First-principles data

Within WC, monoclinic PbGeO4 (P21/c, No. 14) is found to have a formation energy from the elements of -1.22 eV per atom. K2CoO2F (P-3m1) was studied in BEEF-vdW, where its formation energy from the elements equals -1.62 eV per atom. cubic ordered Hf0.5Zr0.5Mn2 (F-43m, No. 216) was studied in r2SCAN (remark: doubtful), where its formation energy from the elements equals -0.03 eV per atom. trigonal Al3NiIrRu (P3m1, No. 156) was studied in optPBE-vdW, where its formation energy from the elements equals -0.78 eV per atom. Within r2SCAN, monoclinic V3TaCN (Cm, No. 8) (remark: doubtful: the cells may differ in a second way, such as a distortion that only some of them made, so their differences needn't come from the stated change) is found to have a formation energy from the elements of -0.80 eV per atom. Within vdW-DF-cx, cubic FeTi3Co4 (Im-3m, No. 229) is found to have a formation energy from the elements of -0.30 eV per atom. rhombohedral YInSc5N7 (R3m, No. 160) was studied in LDA (remark: doubtful: it includes the strain energy of another functional's geometry), where its formation energy from the elements equals -1.98 eV per atom. Within MACE-MPA-0 (machine-learned potential), rhombohedral PbInTe (R-3m, No. 166) (remark: doubtful: it includes the strain energy of another functional's geometry) is found to have a formation energy from the elements of -0.10 eV per atom. Within r2SCAN, tetragonal BaSO4 (I41/amd, No. 141) is found to have a formation energy from the elements of -2.41 eV per atom. When BaSO4 (barite, Pnma) is measured, the formation enthalpy is -1465 kJ/mol (298 K). tetragonal NbTl2FrS4 (I-42m, No. 121) was studied in r2SCAN, where its formation energy from the elements equals -1.02 eV per atom. orthorhombic ordered Si0.5Ge0.5C (Ama2, No. 40) was studied in rev-vdW-DF2, where its formation energy from the elements equals 0.85 eV per atom. Within PBEsol, cubic SrNaP (F-43m, No. 216) is found to have a formation energy from the elements of -0.80 eV per atom. Within mBEEF, orthorhombic PdRhWV (Pmmm, No. 47) is found to have a formation energy from the elements of -0.23 eV per atom. Within RPA@r²SCAN, Re9CN2 (P-62m) is found to have a formation energy from the elements of -0.04 eV per atom. Within HSE06, monoclinic ordered Zr1.5Ti1.5C2 (C2, No. 5) is found to have a formation energy from the elements of -0.70 eV per atom. cubic perovskite YAlO3 (Pm-3m) was studied in SevenNet-l3i5 (machine-learned potential), where its formation energy from the elements equals -3.19 eV per atom. In experiments on YAlO3 (perovskite, Pnma), the formation enthalpy is -1813.4 kJ/mol (298 K). orthorhombic ordered K0.5Rb0.5ClF (Cmcm, No. 63) was studied in SevenNet-l3i5 (machine-learned potential), where its formation energy from the elements equals -1.85 eV per atom. Within r²SCAN+rVV10, tetragonal CoInCu2Se4 (I-42m, No. 121) is found to have a formation energy from the elements of -0.39 eV per atom. Within HSE06, triclinic ZnScRbBrCl5 (P1, No. 1) is found to have a formation energy from the elements of -1.91 eV per atom. Within PET-MAD-S 1.6 (machine-learned potential), tetragonal RuTa3 (P4/mmm, No. 123) is found to have a formation energy from the elements of -0.24 eV per atom. rhombohedral ZnCuPdCa (R3m, No. 160) was studied in SOGGA, where its formation energy from the elements equals -0.32 eV per atom. tetragonal ordered HgGe0.5Si0.5Bi2 (I-4, No. 82) was studied in PET-OMAD-S (machine-learned potential), where its formation energy from the elements equals 0.25 eV per atom. Mg2BN2Cl (C2/c) was studied in MACE-MPA-0 (machine-learned potential), where its formation energy from the elements equals -1.28 eV per atom. Within PBEsol, rhombohedral InBiF6 (R-3, No. 148) is found to have a formation energy from the elements of -2.43 eV per atom. Within r2SCAN, tetragonal ZnCuAgSiTe4 (I-4, No. 82) is found to have a formation energy from the elements of -0.21 eV per atom. Within HSE06, orthorhombic Al5CuTi2 (Cmmm, No. 65) (remark: doubtful: it includes the strain energy of another functional's geometry) is found to have a formation energy from the elements of -0.46 eV per atom. Within r2SCAN, Sr2In2O2Te3 (C2/m) is found to have a formation energy from the elements of -1.58 eV per atom. rhombohedral TlBa2CsI6 (R3, No. 146) was studied in LDA (remark: doubtful: it includes the strain energy of another functional's geometry), where its formation energy from the elements equals -1.73 eV per atom. CdZn5S3Te3 (P3m1) was studied in r2SCAN, where its formation energy from the elements equals -0.65 eV per atom. Within PBEsol, hexagonal GaMo2C (P-6m2, No. 187) is found to have a formation energy from the elements of -0.13 eV per atom. Within r²SCAN+SOC, In5N2As2Sb (R3m) (remark: doubtful: it includes the strain energy of another functional's geometry) is found to have a formation energy from the elements of 0.03 eV per atom. Within HSE06, orthorhombic ordered Sn0.5Ge0.4Si0.1 (Imm2, No. 44) is found to have a formation energy from the elements of 0.08 eV per atom.